triclinic Cl$_{6}$MnPbTl$_{2}$ (P$\bar{1}$) was studied in r²SCAN+U+rVV10, where its EFG V$_{zz}$ (Tl) equals -4.57 ×10²¹ V/m², its asymmetry parameter of the electric field gradient at Tl equals 0.58, its EFG V$_{zz}$ (Pb) equals 5.51 ×10²¹ V/m², its asymmetry parameter of the electric field gradient at Pb equals 0.50, its EFG V$_{zz}$ (Mn) equals 0.79 ×10²¹ V/m² and its asymmetry parameter of the electric field gradient at Mn equals 0.40.
triclinic C$_{16}$H$_{11}$AgF$_{2}$N$_{3}$O$_{2}$P (P$\bar{1}$) was studied in r²SCAN+rVV10, where its conduction-band effective mass equals 2.40 m_e.
RuIr (Pmma) was studied in r²SCAN, where its Ru–Ru nearest-neighbor distance equals 2.66 Å and its minimum Ru–Ir interatomic distance equals 2.67 Å.
Within r²SCAN, SrCdInGa2 (I-4m2) is found to have a ρλ figure of merit along the worst transport axis of 31.4 ×10⁻¹⁶ Ω m².
monoclinic AlRuY$_{4}$ (C2/c) was studied in r²SCAN, where its bare conduction-electron plasma energy E$_{p}$ equals 2.23 eV, its smallest principal Drude plasma energy ħω_p equals 1.89 eV, its lowest plasmon excitation energy equals 12.33 eV, its plasmonic quality factor −ε$_{1}$/ε$_{2}$ at 633 nm equals 0.07, its solar-weighted absorptance of an optically thick sample equals 45 % and its T$_{lum}$ (film thickness 10 nm) equals 31 %.
Within HSE, triclinic CuLa$_{4}$Mn$_{3}$O$_{12}$ (P$\bar{1}$) is found to have a calculated energy band gap of 0.0 eV.
Within r²SCAN, orthorhombic AsGeNi (Pmn2$_{1}$) is found to have a ΔE$_{f}$ of -0.2 eV atom⁻¹.
Within r²SCAN, orthorhombic Cs$_{3}$O$_{5}$Re (Cmcm) is found to have a bulk-to-shear modulus ratio of 2.18, a P-wave velocity V$_{P}$ of 3.02 km s⁻¹, a shear wave velocity of 1.61 km s⁻¹, an average sound speed v$_{avg}$ of 1.80 km s⁻¹, a Debye temperature θ$_{D}$ of 192 K and a minimum phonon thermal conductivity of 0.45 W m-1 K-1.
SrYMgIn (F-43m) was studied in r²SCAN, where its average Sr Bader charge equals 1.20 e, its average Y Bader charge equals 1.23 e, its average Mg Bader charge equals -0.36 e and its average In Bader charge equals -2.08 e.
Within r²SCAN+rVV10, rhombohedral GeSbTe$_{3}$ (R$\bar{3}$) is found to have a C11 of 64.6 GPa, a C12 of 20.1 GPa, a C13 of 13.2 GPa, a C33 of 27.3 GPa, a C44 of 12.1 GPa and a C14 of -0.1 GPa.
CsTlGeBr4 (I4mm) was studied in r²SCAN+rVV10, where its Cs 5p orbital occupancy per atom equals 6.0, its centre of gravity of the occupied Cs 5p states with respect to the top of the valence band equals -8.28 eV, its Tl 6s orbital occupancy per atom equals 2.0, its centre of gravity of the occupied Tl 6s states with respect to the top of the valence band equals -5.14 eV, its Tl 6p orbital occupancy per atom equals 0.7 and its Ge 4s orbital occupancy per atom equals 1.9.
Within r²SCAN, tetragonal C$_{2}$CuTh$_{2}$ (I4/mmm) is found to have a N(E$_{F}$) with SOC of 0.40 per eV per atom.
Experiment gives ClCsO4 (Pnma) a refractive index of 1.479 (at 589 nm). Within r²SCAN shifted to the HSE06 gap, cubic ClCsO$_{4}$ (F$\bar{4}$3m) is found to have a static index of refraction (electronic only) of 1.52, an optical permittivity ε$_{opt}$ of 2.31, a RI at 589 nm of 1.53, an Abbe's number of 75, a direct optical absorption onset E$_{onset}$ at 1 μm⁻¹ of 8.63 eV and a calculated onset energy in excess of the band gap E$_{g}$ of 1.24 eV.
hexagonal Ge$_{4}$Ni$_{6}$Y (P$\bar{6}$m2) was studied in r²SCAN, where its density of states at the Fermi energy equals 0.57 per eV per atom.
monoclinic B$_{2}$Ni$_{3}$Zn (C2/m) was studied in r²SCAN, where its absorptive part of the interband relative permittivity at 3 eV equals 14 and its absorptive part of the interband relative permittivity at 5 eV equals 9.1.
ilmenite-type CaO$_{3}$Sn was studied in r²SCAN shifted to the HSE06 gap, where its refractive index perpendicular to the c axis at 589 nm equals 1.89 and its refractive index along the c axis at 589 nm equals 1.85.
Within r²SCAN, cubic BaF$_{12}$Hg$_{4}$ (Im$\bar{3}$m) is found to have an average Ba Bader charge of 1.75 e, an average Hg Bader charge of 1.52 e and an average F Bader charge of -0.65 e.
Within r²SCAN+U, monoclinic MnO$_{6}$Si$_{2}$Zn (C2/c) is found to have a rigidity modulus of 55.4 GPa, an E of 140 GPa, a Poisson's ratio ν of 0.26, a density of 3.92 g/cm^3, a bulk modulus B of 87.3 GPa and a universal elastic anisotropy index of 0.91.
orthorhombic Au$_{3}$PSr$_{2}$ (Fmmm) was studied in r²SCAN, where its average volume per atom equals 24 Å³ per atom.
Within r²SCAN+SOC, Mg(NO3)2 (Pca21) is found to have a VB spin splitting of 0.00 meV and a spin-orbit-induced spin splitting in the conduction band of 0.00 meV.
RbUO3Br (P21/m) was studied in r²SCAN shifted to the HSE06 gap, where its direct optical absorption onset E$_{onset}$ at 1 μm⁻¹ equals 3.66 eV, its calculated onset energy in excess of the band gap E$_{g}$ equals 0.09 eV, its direct optical absorption onset E$_{onset}$ at 10 μm⁻¹ equals 3.83 eV, its absorption coefficient at 589 nm from direct transitions equals 0.00 per μm and its ideal solar cell efficiency for a 0.5 μm thick absorber with direct absorption only equals 0.7 %.
Within r²SCAN, Sr4CuSn8 (Pmm2) is found to have an average Sr Bader charge of 1.37 e, an average Cu Bader charge of -0.46 e and an average Sn Bader charge of -0.63 e.
Within r²SCAN+rVV10, rhombohedral CdCl$_{6}$Cs$_{3}$K (R$\bar{3}$c) is found to have an average Cs Bader charge of 0.86 e, an average K Bader charge of 0.85 e, an average Cd Bader charge of 1.20 e and an average Cl Bader charge of -0.77 e.
hexagonal In$_{6}$Sr$_{2}$Zn$_{3}$ (P$\bar{6}$2m) was studied in r²SCAN, where its average atomic basin volume of strontium from Bader analysis equals 21.1 Å3, its average atomic basin volume of zinc from Bader analysis equals 22.4 Å3 and its average atomic basin volume of indium from Bader analysis equals 28.2 Å3.